{"compound": "La₃GdO₆", "space_group": "P3m1, trigonal", "method": "r²SCAN", "net moment [μB/atom]": 0.00}
{"compound": "(110) LiNi₂Ga surface", "space_group": "Fm3̄m, cubic", "system": "spin polarization neglected", "method": "r²SCAN", "surface energy [J/m2]": 1.40}
{"compound": "Li₂SiTeO₆", "space_group": "P1̄, triclinic", "method": "PBE", "energy of formation [eV/atom]": -1.83}
{"compound": "KBaCa₂Sb₂F", "space_group": "I4mm, tetragonal", "method": "r²SCAN", "density [g/cm³]": 4.00, "energy above competing phases [meV/atom]": 7, "cohesive energy [eV/atom]": 3.66}
{"compound": "NiZnSb2", "space_group": "P-3m1", "system": "(10-10) surface", "method": "RPBE", "barrier to splitting adsorbed NH3 in RPBE [eV]": 1.69, "barrier to splitting gaseous NH3 in RPBE [eV]": 1.52, "energy of NH3's fragments side by side in RPBE [eV]": 1.39, "transition-state energy for splitting NH3 in RPBE [eV]": 1.52, "adsorption energy of whole NH3 in RPBE [eV]": -0.17}
{"compound": "(103) BaAl₂Sn₂ surface", "space_group": "I4/mmm, tetragonal", "method": "r²SCAN", "surface energy [J/m2]": 0.40}
{"compound": "TaS₂Cl₂", "space_group": "P1̄, triclinic", "method": "r²SCAN+rVV10", "energy of formation [eV/atom]": -1.23}
{"compound": "(011) Ca₃Mg₄Ge₄ surface", "space_group": "Immm, orthorhombic", "method": "r²SCAN", "surface energy [J/m2]": 0.85}
{"compound": "Sr₂MnFeO₆", "space_group": "R3̄m, rhombohedral", "method": "r²SCAN+U", "density [g/cm³]": 5.49, "energy above competing phases [meV/atom]": 5, "states at Fermi level [per eV per atom]": 0.08}
{"compound": "ZnGaAsI", "space_group": "P63/mmc", "system": "(0001) surface", "method": "HSE06, with the vacuum from r²SCAN+rVV10", "ionisation energy by HSE06 [eV]": 4.12, "electron affinity by HSE06 at the most stable face [eV]": 2.69}
{"compound": "InAs–GaAs alloy (47% GaAs) doped with Be to 10^18.8 cm⁻³, grown at 900 °C, anion share 0.55 and a hydrogen partial pressure of 10^−1 bar, with a post-growth anneal at 400 °C", "method": "HSE (33% exact exchange) defect energies in mass action", "log10 of the holes per cm³": 18.80, "log10 of the compensating charge per cm³": 14.41, "log10 of the solubility per cm³": 19.55, "supersaturation [eV]": -0.348}
{"compound": "C-terminated 3C-SiC(111) surface fully covered with H, N and SiH₃ in a 1:1:1 ratio (ε = −0.5%)", "method": "PBEsol", "grafting energy [eV per site]": -0.432}